| Compound | Space group | Method | Result |
|---|---|---|---|
| hexagonal Mg-Au-In compound Mg3Au2In3 | P-62m, No. 189 | r²SCAN | unsigned quadrupole coupling constant (QCC) of Au 148 MHz; Au NQR frequency ν_NQR (highest line) 74.0 MHz |
| orthorhombic copper zinc ruthenium oxide CuZnRuO4 | Imma, No. 74 | r2SCAN with spin–orbit coupling | m_orb(Cu) for M ∥ [0.52 0 1] 0.070 μ_B; m_orb(Ru) for M ∥ [0.52 0 1] 0.037 μ_B; m_orb(Ru) for M ∥ b 0.030 μ_B |